Computed values

MEAM (force field) predicts that Fe5Co2Ni in R3m, No. 160 has a shear modulus (Hill average) of 71.15 GPa, a Young's modulus (Hill average) of 190.2 GPa, an elastic constant C11 of 329.1 GPa, an elastic constant C12 of 141.0 GPa, an elastic constant C13 of 107.4 GPa and an elastic constant C33 of 378.8 GPa.

r2SCAN meta-GGA predicts that InBPAs in Pmn21, No. 31 has a hole mass (harmonic mean over directions) of 0.203 m_e.

PET-OMAD-S (machine-learned potential) gives Au2InBS4 in I-4, No. 82 a lowest optical phonon at the zone centre (negative if imaginary) of -43.04 cm⁻¹.

r2SCAN meta-GGA predicts that Ti4PbSiC2 in P-6m2 has an elastic constant C33 of 286.6 GPa, an elastic constant C44 of 101.8 GPa, a Poisson's ratio (Hill average) of 0.222, a longitudinal speed of sound in a polycrystal of 6.617 km/s, a transverse speed of sound in a polycrystal of 3.954 km/s and an elastic Debye temperature of 538.0 K.

MACE-MPA-0 (machine-learned potential) gives Ca4SbSe2Cl in I4/mmm, No. 139 a bulk modulus of 39 GPa.

DFT-LDA gives C4H12Br2CuN20 in P4nc, No. 104 a net moment of 0.03 μB/atom.

SCAN predicts that NaIn2Br3 in C2/c, No. 15 (C2-ordered, unlike-pair fraction 56%) (remark: doubtful: it includes the strain energy of another functional's geometry) has an energy of formation of -1.14 eV/atom.

DFT (PBEsol) predicts that Sc2Ni9Ga in P4/mmm, No. 123 has a density of states within about 0.4 eV of the Fermi level of 0.980 states/eV per atom, a spin polarisation near the Fermi level of -20.14 %, a largest spin moment on one atom of 0.291 μB, a shear modulus (Hill average) of 76.69 GPa, a Young's modulus (Hill average) of 201.2 GPa and an elastic constant C11 of 245.6 GPa.

rSCAN predicts that BaRu2AsP in I4mm, No. 107 has a computed band gap of 0.00 eV.

DFT (PBEsol) gives MgNi5 in Cmmm, No. 65 a shear modulus (Hill average) of 83.50 GPa, a Young's modulus (Hill average) of 215.8 GPa, a Poisson's ratio (Hill average) of 0.292, a longitudinal speed of sound in a polycrystal of 6.011 km/s, a transverse speed of sound in a polycrystal of 3.258 km/s and an elastic Debye temperature of 484.1 K.

WC gives KRhGeS4 in Imma a computed smallest direct gap of 0.526 eV.

HLE17 predicts that InAl7P2As6 in Pm, No. 6 has a hole mass (harmonic mean over directions) of 0.304 m_e.

mBEEF predicts that MgSbTe2I in C2/m, No. 12 has a computed band gap of 1.42 eV.

r2SCAN meta-GGA gives C14H18Br2At2N2 in P-1, No. 2 (at 4.5 GPa) a volume of 10.1 Å³/atom.

SevenNet-l3i5 (machine-learned potential) gives Zn7CuO8 in P4/mmm, No. 123 a volume of 10.1 Å³/atom.

EAM (force field) predicts that TaW5Mo in Fmm2, No. 42 (-4.5% equibiaxial strain in (001)) has an energy relative to the unstrained cell of 120.2 meV/atom and a mean in-plane stress, positive in tension of -28.83 GPa.